Calculations on inward diffusion of H at the Mo(111) surface (the most weakly bound atom of an adsorbed layer of 9.7 H atoms/nm² (5 per cell), with the others left on the surface, from its most stable site up to 2.15 Å deep to that 2.15 to 4.3 Å deep, no tunneling) with rev-vdW-DF2 + harmonic transition-state theory (remark: not checked against measurements) yield a rate constant at 200 °C expressed as log₁₀(k/s⁻¹) of 11.4, a rate constant at 300 °C expressed as log₁₀(k/s⁻¹) of 11.8 and a rate constant at 400 °C expressed as log₁₀(k/s⁻¹) of 12.0.